Formula, Case, Theory, Remark, "E(+2/0) − E_V, with E_V of amorphous InGaZnO₄ [eV]", "Trap depth below the conduction band of amorphous InGaZnO₄, +2/0 transition [eV]", "E(+2/0) − E_V, with E_V of amorphous SiO₂ [eV]", "Trap depth below the conduction band of amorphous SiO₂, +2/0 transition [eV]"
"missing O atom near the interface of amorphous SiO₂ with amorphous InGaZnO₄, atomistic model 2", "d = 5.7 Å from interface 2 into a-SiO₂, local coordination 2 × Si", HSE06, one site in one model; this method missed its lab check, 2.57, 0.05, 3.61, 3.86